Calculations on Li2Ti4N5 (No. 164) with isotropic Eliashberg theory in r2SCAN yield a superconducting critical temperature T_c (isotropic Migdal–Eliashberg, r2SCAN) of 17.4 K.